{"compound": "C15H10O2", "space_group": "P-1", "method": "r2SCAN+rVV10", "formation energy [eV/atom]": -0.10}
{"compound": "SrCaNi", "space_group": "P2₁/m, monoclinic", "method": "r2SCAN+rVV10", "formation energy [eV/atom]": -0.02}